interstitial O near the a-Hf0.5Zr0.5O2/a-SiO2 interface, 4.0 Å into the amorphous Hf0.5Zr0.5O2 from interface 1, bonded to 3 Hf + 1 O at charge +2, bonded to 1 Hf + 1 Si at charge -2 / TASK (remark: one site in one model; the glass itself may hold the carrier; includes a wider rearrangement of the stack; the defect moves or rebonds away from this site; not converged with the cell's size; its depth differs with its charge; the same calculation in HSE06 missed its lab check) / defect level (0/-2) above EV of a-Hf0.5Zr0.5O2 0.66 eV